Simulation summary

r²SCAN+rVV10 predicts that ordered Hf$_{0.5}$Zr$_{0.5}$C in P4/mmm has an E$_f$ of -1.07 eV per atom.
r²SCAN+rVV10 gives AlPSeZn in Pca2$_1$ an E$_f$ of -0.77 eV per atom.
r²SCAN+rVV10 gives Sb$_4$TeY$_5$ in Immm an E$_f$ of -1.47 eV per atom.
r²SCAN gives NaZn$_2$Al$_4$ intermetallic in Cmmm an E$_f$ of -0.01 eV per atom.
r²SCAN gives the molybdenum boride Mo$_3$B$_4$ in Immm an E$_f$ of -0.44 eV per atom.
r²SCAN predicts that Mn$_4$Fe$_2$Ga$_3$ intermetallic in I4/mmm has an E$_f$ of -0.11 eV per atom.
r²SCAN+rVV10 gives the sodium copper selenide NaCuSe$_2$ in P2$_1$/c an E$_f$ of -0.56 eV per atom.
r²SCAN gives N$_4$OTi$_8$ in P$\bar{4}$m2 an E$_f$ of -1.70 eV per atom.
r²SCAN predicts that the sodium copper oxide Na$_8$Cu$_5$O$_{10}$ in Cm has an E$_f$ of -1.23 eV per atom.
r²SCAN gives the samarium ruthenium oxide Sm$_6$RuO$_{12}$ in R$\bar{3}$ an E$_f$ of -3.18 eV per atom.
r²SCAN gives the hafnium titanium oxide Hf$_2$TiO$_6$ in C2/c an E$_f$ of -3.60 eV per atom.
DFT-LDA predicts that D023-Ga$_3$Zr has an E$_f$ of -0.56 eV per atom.